DFT results

We ran r²SCAN, Reuss's bound at 300 K on Mn4LaSi2 in No. 65 and found that its Reuss bulk modulus KR at 300 K (r2SCAN) is 75.5 GPa.